compound & case & functional & remark & E$_{seg}$ at the most stable segregation site, relative to a substitutional site in bulk NiSi (negative if bound) [eV] \\
\hline
silver substituted for silicon at the (011) twin boundary in MnP-structured NiSi & one solute atom per 0.66 nm² & r2SCAN & not checked against measurements & 0.07 \\
aluminum substituted on an Si site at the coincidence interface of Pnma NiSi(010) with bilayer graphene & one solute atom per 1.13 nm², matched at 4:21 surface cells, rotated by 12.6°, graphene strained by 2.4% and 1% & RPBE+D4 & not checked against measurements; an idealized interface, with no sites tried inside the graphene & -0.46 \\